DFT results

At the HSE06 level, As_Se (next to 6 Pb) in Pb5MgSSe5 (space group P2/m, no. 10) (1 in every 10 substituted) shows a calculated largest energy gap near the Fermi level of 0.469 eV and a calculated energy of the lowest unoccupied state relative to the highest occupied state of 0.000 eV.

At the PBEsol level, Ga7P6As (space group Cm) (remark: doubtful: it relaxed to a cell whose proportions differ from the given one's by over 8%) shows a calculated largest energy gap near the Fermi level of 1.431 eV and a calculated energy of the lowest unoccupied state relative to the highest occupied state of 1.431 eV.